GaB<sub>4</sub>As<sub>3</sub>PSb in P1, No. 1 by DFT-HSE06 => ΔE<sub>f</sub> -0.07 eV/atom
Sn<sub>6</sub>In<sub>2</sub>CuAu<sub>3</sub> in P-3m1, No. 164 by r2SCAN+D3(BJ) => ΔE<sub>f</sub> -0.03 eV/atom
Zn<sub>2</sub>Pd<sub>2</sub>Cu<sub>2</sub>Ca in Imm2, No. 44 by PET-OMAD-S (machine-learned potential) => ΔE<sub>f</sub> -0.37 eV/atom
VMnYSi<sub>2</sub> in I-4m2, No. 119 by DFT-r2SCAN (remark: doubtful) => ΔE<sub>f</sub> -0.68 eV/atom
V3WRh8 in C2/m by r2SCAN+SOC (remark: doubtful: it includes the strain energy of another functional's geometry) => ΔE<sub>f</sub> -0.28 eV/atom
potassium silver carbonate in Ibca, No. 73 by r2SCAN+D4 => ΔE<sub>f</sub> -1.45 eV/atom
W<sub>11</sub>NbTa<sub>4</sub> in P-4m2, No. 115 by DFT-HSE06 => ΔE<sub>f</sub> -0.09 eV/atom
GaAuTe<sub>2</sub> in I-42d, No. 122 by WC (remark: doubtful: it includes the strain energy of another functional's geometry) => ΔE<sub>f</sub> -0.20 eV/atom
PtTeSeS<sub>3</sub> in P-1, No. 2 by rVV10 => ΔE<sub>f</sub> -0.18 eV/atom
Pb2CdSeTe2 in P3m1 by BLYP (remark: doubtful: it includes the strain energy of another functional's geometry) => ΔE<sub>f</sub> -0.40 eV/atom
SnZrHf<sub>2</sub>S<sub>8</sub> in C2/m, No. 12, 2D sheet, 1 layer by r2SCAN+D3(BJ) => ΔE<sub>f</sub> -1.46 eV/atom
AgZrHf in P4/mmm, No. 123 by MS0 (remark: doubtful: it includes the strain energy of another functional's geometry) => ΔE<sub>f</sub> -0.18 eV/atom